According to r²SCAN+U+rVV10, KSrCoCl5 (space group C2/c, no. 15) has a net moment of 0.4 μB per atom. At the r²SCAN level, CaCo2Sn2 (space group C2/m) shows a net moment of 0.0 μB per atom. According to r²SCAN, Ti3NiRu2 (space group P4/mmm, no. 123) has a net moment of 0.0 μB per atom. At the r²SCAN+U level, Li2VOF4 (space group Cc, no. 9) shows a net moment of 0.1 μB per atom. According to r²SCAN+U, AgUF6 (space group P42/mcm, no. 132) has a net moment of 0.0 μB per atom. At the r²SCAN+U level, Cu3Co(PO4)4 (space group Pm, no. 6) shows a net moment of 0.0 μB per atom. According to r²SCAN, Zr5CoAu2 (space group Pbam, no. 55) has a net moment of 0.0 μB per atom. According to r²SCAN+U, Li2MnRuO6 (space group C2, no. 5) has a net moment of 0.0 μB per atom. According to r²SCAN, CaSc2Mg3 (space group P4/mmm, no. 123) has a net moment of 0.0 μB per atom. At the r²SCAN level, CuHgH2F6 (space group P21/c) shows a net moment of 0.0 μB per atom. At the r²SCAN+U level, RbTl2PuF6 (space group P21/c, no. 14) shows a net moment of 0.5 μB per atom. At the r²SCAN level, Sc6InAl5 (space group Immm, no. 71) shows a net moment of 0.0 μB per atom.